β-Ga2O3 (C2/m), Be on Ga's site next to C on O's site, in its lowest form at each charge by HSE06 (remark: the pair may not be bound; not checked against measurements) -> lowest eigenvalue of the elastic dipole tensor in charge state -1, with the Fermi level at the VBM (positive for lattice expansion) -13.6 eV, middle principal elastic dipole moment at charge -1, Fermi level at VBM (sign convention: positive expands the crystal) 2.5 eV, largest elastic dipole eigenvalue at charge -1, Fermi energy at the valence-band maximum (positive if the lattice expands) 4.4 eV
thermal ALD of Cu on Cu(111) from [CuI]3, then chd, doses: 10 Pa for 2 s then 100 Pa for 10 s, with 5 s purges, chd: 1,3-cyclohexadiene by a mean-field microkinetic model on optB88-vdW//rev-vdW-DF2 (worse than guessing on published processes) (remark: this model missed its lab check; growth may be false or begin too cold, as the functionals may put it too far downhill; no growth of Cu) -> net Cu atom uptake per ALD cycle at 100 °C 0.00 atoms/nm², net Cu atom uptake per ALD cycle at 200 °C 0.00 atoms/nm²